DFT results

crystal, space group, method, remark, E_form [eV per atom], observed
ZrCrAs, "Pnma, No. 62", LDA, doubtful: it includes the strain energy of another functional's geometry, -0.63, -
BaTeF6, "C2, No. 5", AM05, doubtful: it includes the strain energy of another functional's geometry, -2.77, -
TlCuSe, P63/mmc, PET-OMAD-S (machine-learned potential), -, -0.21, "TlCuSe (P4/nmm): formation enthalpy = -80.5 kJ/mol (298 K, EMF)"
Li2BaSnSTeSe2, "Cm, No. 8", AM05, -, -1.16, -
K2TlScCl6, "P4/mmm, No. 123", rev-vdW-DF2, -, -1.83, -
CaSc2TiP4, "P2/m, No. 10", HSE, doubtful: it includes the strain energy of another functional's geometry, -1.34, -
C7H10Se5, "P1, No. 1", GAM, doubtful: it includes the strain energy of another functional's geometry, 0.06, -
LaTiSbO6, "P312, No. 149", TM, -, -2.75, -
ordered AlTe0.5Se0.25S0.25, "R3m, No. 160", PET-OMAD-S+D3(BJ) (machine-learned potential), -, -0.43, -
FeCoPtNi5, "Pmm2, No. 25", HSE, doubtful: it includes the strain energy of another functional's geometry, -0.20, -
Hf2MoSe3Te3, P3m1, rev-vdW-DF2, -, -0.76, -
ZnWO4 (zinc tungstate), "C2, No. 5", mBEEF, doubtful: it includes the strain energy of another functional's geometry, -1.94, ZnWO4 (P2/c): formation enthalpy = -293 kcal/mol (298 K)
Ag2Se3, "Immm, No. 71", r²SCAN, -, 0.09, -
Co4CuAg, "P4/mmm, No. 123", optB88-vdW, doubtful: it includes the strain energy of another functional's geometry, 0.22, -
Hg2ZnSe3, P-3m1, rVV10, doubtful: it includes the strain energy of another functional's geometry, -0.13, -
KZn2F5, Immm, GGA-PBEsol, -, -2.38, -
RuMo5Cu2, P-6m2, r²SCAN, doubtful: it includes the strain energy of another functional's geometry, 0.44, -
NbSn2S6, "R-3, No. 148", r²SCAN, doubtful: it includes the strain energy of another functional's geometry, -0.68, -
ZrAg3, "Pm-3m, No. 221", LDA, -, 0.17, -
ordered Ge0.8Sn0.2S0.2Te0.4Se0.4, "C2/m, No. 12", GGA-PBEsol, -, -0.18, -
ordered Hf0.5Ti1.5SiC3, "P3m1, No. 156", rMS-RPBEl, doubtful: it includes the strain energy of another functional's geometry, -0.13, -
ZrCo3, "Pm-3m, No. 221", GGA-PBEsol, -, -0.17, -
MgAuAg, "I4mm, No. 107", r²SCAN, -, -0.34, -
Cr3MnO8, "Cm, No. 8", r²SCAN, -, -2.02, -